PtIrYSi<sub>2</sub> (space group P4/nmm) by PET-MAD-S 1.6 (machine-learned potential) -> formation energy -1.19 eV per atom
rock-salt PbSe (space group Fm-3m), Zr substituting for Pb, 1 in 16 by rev-vdW-DF2 (remark: doubtful: it includes the strain energy of another functional's geometry) -> substitution energy -0.72 eV